Simulation summary

According to RPBE, FePtNi2 (space group Pmma) (+1.2% uniaxial strain along [100]) has a net magnetic moment μ of 1.2 Bohr magnetons per atom.
According to SCAN, cubic VPrO3 (space group Pm-3m) has a net magnetic moment μ of 0.8 Bohr magnetons per atom.
According to PBE, cubic NiFe3 (space group Pm-3m) (keeping the Fe3Pt lattice) has a net magnetic moment μ of 2.1 Bohr magnetons per atom.
According to r²SCAN, Li3AgV2F12 (space group P1) has a net magnetic moment μ of 0.1 Bohr magnetons per atom.
At the r²SCAN level, Sr2Ca2Mn9O17 (space group C2) shows a net magnetic moment μ of 1.2 Bohr magnetons per atom.
At the r²SCAN level, Co2HfO4 (space group P41) shows a net magnetic moment μ of 0.0 Bohr magnetons per atom.
At the vdW-DF-C09 level, orthorhombic CoRhRu2 (space group Pmm2) shows a net magnetic moment μ of 0.0 Bohr magnetons per atom.
At the r²SCAN level, monoclinic V2Y3Lu2O12 (space group C2/m) shows a net magnetic moment μ of 0.1 Bohr magnetons per atom.